Computed values

rev-vdW-DF2 predicts that SiHCl₃ adsorbed on the CH₃CH(CH₃)O-precovered, Si-terminated C54-TiSi₂(111) surface (4.4 CH₃CH(CH₃)O/nm²) (1.36 nm² of surface per periodic cell) (remark: the surface itself rearranges; the layer rearranges into a lower form than its reference; the search may have missed a lower arrangement of the layer) has a Cl-Si bond length within the adsorbate of 2.04 Å and a Si-H bond length within the adsorbate of 1.48 Å.